Within MACE-MPA-0+D3(BJ) (machine-learned potential), TlInS3 (thallium indium sulfide) (R3m) is found to have a mean atomic volume of 22.2 Å³/atom. Within r²SCAN, CuZn2O3 (copper zinc oxide) (P3m1) is found to have a density of 5.747 g/cm3, a mean NN distance of 1.952 Å, a unit cell dimension a of 3.208 Å, a unit-cell parameter c of 7.854 Å and a ⟨d_NN⟩ (Cu site, 4-fold coordination) of 1.961 Å. Within PBEsol, MnPdNi6 (P4/mmm) is found to have a mean atomic volume of 11.1 Å³/atom. Ba1 Cl2 Hf1 O2 (P4mm) was studied in PBE (remark: doubtful: it includes the strain energy of another functional's geometry), where its enthalpy of formation equals -2.70 eV atom⁻¹.